Q: What does optB88-vdW//rev-vdW-DF2 give for Al(N(CH3)2)2(dmap) adsorbed on Al-terminated Ni2Al3(10-11) (dmap: 1-dimethylamino-2-propoxide) (remark: the same calculation in rev-vdW-DF2 missed its lab check)?
A: The energy of adsorption (negative = exothermic) is -3.18 eV and the energy of formation from Al(s), CH4(g), H2O(g), NH3(g) and H2(g) is 2.71 eV.

Task: estimate the HSE06-D3//r2SCAN+rVV10 result for SiH(NMe2)3 adsorbed on GaN(0001), with OH on three in four of the top Ga atoms and H2O on the rest (coverage 0.95 per nm², intact) (remark: not checked against measurements; the slab has an unscreened polarization field; the surface is metastable, as it has a lower form).
Answer: adsorption energy, defined as E(adsorbate/surface) − E(surface) − E(free adsorbate) -0.71 eV

Task: estimate the RPBE//rev-vdW-DF2 result for N2O adsorbed on O-precovered Ru(0001) with 9.8 O atoms per nm² (1.02 nm² cell) (remark: the same calculation in rev-vdW-DF2 missed its lab check on clean surfaces).
Answer: energy of adsorption (negative = exothermic) -0.07 eV

Q: What does ωB97M-V//r2SCAN+rVV10 give for Ti(OMe)4 adsorbed on bare monoclinic HfO2(-111) (coverage 0.76 per nm², intact) (remark: not checked against measurements; counts from the monomer, though the vapour can be largely dimers)?
A: The adsorption energy, defined as E(adsorbate/surface) − E(surface) − E(free adsorbate) is -4.01 eV.

Q: What does r2SCAN+rVV10//rev-vdW-DF2 give for adsorbed Si3H8 on tetragonal WSi2(112) (Si termination, 12.9 O/nm² preadsorbed) (1.24 nm² cell) (remark: the same calculation in rev-vdW-DF2 missed its lab check on clean surfaces; the surface itself rearranges; it may split as it lands; may include a further rebuilding of the surface)?
A: The energy of adsorption (negative = exothermic) is -0.78 eV and the ΔΔE_ads vs. clean surface (positive = weaker binding) is -0.25 eV.

Task: estimate the optB88-vdW//rev-vdW-DF2 result for CH3 on Si-terminated NbSi2(10-12) with 6.5 Br atoms per nm² preadsorbed (1.53 nm² cell) (remark: the same calculation in rev-vdW-DF2 missed its lab check on clean surfaces; the surface itself rearranges).
Answer: energy of adsorption (negative = exothermic) -2.09 eV and ΔΔE_ads vs. clean surface (positive = weaker binding) 0.40 eV

Q: What does r2SCAN+rVV10//rev-vdW-DF2 give for atomic Cl on the (100) facet of CoSi terminated by both Co and Si, precovered with 6.8 CH3 per square nanometre (1.17 nm² cell) (remark: the same calculation in rev-vdW-DF2 missed its lab check on clean surfaces; the slab's lower magnetic state isn't used)?
A: The energy of adsorption (negative = exothermic) is -3.08 eV and the ΔΔE_ads vs. clean surface (positive = weaker binding) is 0.46 eV.

Task: estimate the optB88-vdW//rev-vdW-DF2 result for HCHO on CH2CHCH2-precovered Ir(111) (2.9 CH2CHCH2/nm²) (1.03 nm² cell) (remark: the same calculation in rev-vdW-DF2 missed its lab check on clean surfaces).
Answer: energy of adsorption (negative = exothermic) -0.98 eV

Q: What does RPBE//rev-vdW-DF2 give for CO2 adsorbed on the CO-precovered Al-terminated RuAl(100) surface (11.2 CO/nm²) (1.07 nm² cell) (remark: the same calculation in rev-vdW-DF2 missed its lab check on clean surfaces; an adsorbed state may be short-lived)?
A: The energy of adsorption (negative = exothermic) is 0.03 eV.

Q: What does RPBE-D3//r2SCAN+rVV10 give for InMe3 adsorbed on Si(111), with one F on each top Si atom (coverage 0.87 per nm², intact) (remark: not checked against measurements; an idealized termination)?
A: The adsorption energy, defined as E(adsorbate/surface) − E(surface) − E(free adsorbate) is -0.30 eV.

Q: What does r2SCAN+rVV10//rev-vdW-DF2 give for Si2Cl6 adsorbed on Si-terminated C54-TiSi2(111) precovered with 3.7 N(CH3)2 per nm² (1.36 nm² cell) (remark: the same calculation in rev-vdW-DF2 missed its lab check on clean surfaces)?
A: The energy of adsorption (negative = exothermic) is -0.51 eV and the ΔΔE_ads vs. clean surface (positive = weaker binding) is -0.01 eV.

Q: What does ωB97M-V//r2SCAN+rVV10 give for RuCp2 adsorbed on hydroxylated α-Al2O3(1-102), with 4.1 terminal OH and 4.1 bridging OH per nm² (coverage 0.82 per nm², intact) (remark: not checked against measurements)?
A: The adsorption energy, defined as E(adsorbate/surface) − E(surface) − E(free adsorbate) is -0.84 eV.